First-principles data

Formula, System, Method, Remark, Result
polar orthorhombic (Pca21) HfO2 with Ti on 12.5% of the cation sites, "clamped to the polar phase's (001) plane at 0% biaxial strain, in its own lowest orientation, one quasi-random Hf28Ti4O64 cell", r²SCAN+rVV10, not checked against measurements, theoretical band gap Eg (counting any defect levels) 3.30 eV
AbC AcB-stacked antiparallel heterobilayer of MgCl₂ on PtS₂, "sites lettered from the bottom, anions in capitals, strained to a common lattice", LDA, not checked against measurements, theoretical band gap Eg 1.72 eV
perovskite BaZrO3 with 1 Ga for Zr and 1 Nb for Zr in 8 formula units, "lowest arrangement found, stress-free, space group C2/m", LDA, not checked against measurements, theoretical band gap Eg 2.64 eV
"yttrium and vanadium co-doped HfO₂, monoclinic P21/c polymorph, 6.25% and 6.25% of cation sites respectively", "stress-free, one quasi-random Hf28Y2V2O64 cell", LDA, not checked against measurements, theoretical band gap Eg (counting any defect levels) 1.65 eV